Calculated properties

Calculations on SnZn2GeN4 [Pc] (+1% [100] uniaxial strain) with GGA-PBEsol yield a length of lattice vector a of 5.388 angstrom, a unit-cell parameter b of 6.566 angstrom, a lattice parameter c of 5.618 angstrom, a density of 6.319 g/cm3, a mean nearest-neighbor separation of 1.949 angstrom and a distance from germanium to the closest atom in its first coordination shell of 1.869 angstrom.
With revPBE, we obtain for NiPd [P-3m1] ((0001) biaxial strain, ε = -1%) a net spin moment of 0.49 μB per atom.